[HISS] Br2 Cl4 Pt1 Tl2(101) [I4/mmm, tetragonal], 22.8 Å thick layer (remark: doubtful: it includes the strain energy of another functional's geometry): surface energy = 0.05 J/m2
[HSE06] Pt1 Rh3(0001) [P6_3/mmc, hexagonal], 4.4 Å thick layer (remark: doubtful: it includes the strain energy of another functional's geometry): surface energy = 1.77 J/m2
[HSE06] Au1 Cu5 Sn6(11-20) [R-3, rhombohedral], 7.2 Å thick layer (remark: doubtful: it includes the strain energy of another functional's geometry): surface energy = 0.84 J/m2
[r²SCAN] Ru4 Ta5 W1(110) [P4/mmm, tetragonal], 9.0 Å thick layer: surface energy = 2.37 J/m2
[HSE06] Ag1 Pd1(11-20) [P-6m2, hexagonal], 4.2 Å thick layer (remark: doubtful: it includes the strain energy of another functional's geometry): surface energy = 1.22 J/m2
[HISS] Pd1 Sn4(101) [P4/nbm, tetragonal], 8.5 Å thick layer (remark: doubtful: it includes the strain energy of another functional's geometry): surface energy = 0.47 J/m2
[rev-vdW-DF2] Cd1 Cs1 In1 P2(100) [C2/m, monoclinic], 6.8 Å thick layer (remark: doubtful: it includes the strain energy of another functional's geometry): surface energy = 0.33 J/m2
[HISS] Sn3As2S6 [P-3], (10-11) surface, 13.2 Å film (remark: doubtful: it includes the strain energy of another functional's geometry): surface energy = -0.01 J/m2
[r²SCAN] Ag4 Cu1 La5(110) [P4/mmm, tetragonal], 7.8 Å thick layer: surface energy = 0.84 J/m2
[MACE-MPA-0 (machine-learned potential)] Al5 Nb1 Ni2(100) [I4/mmm, tetragonal], 9.8 Å thick layer: surface energy = 1.73 J/m2
[EAM (force field)] Ni3Cu2Al [P-3m1], (0001) surface, 12.3 Å film: surface energy = 1.51 J/m2
[GGA-PBEsol] La2 O2 Pd1(100) [I4/mmm, tetragonal], 5.9 Å thick layer: surface energy = 1.01 J/m2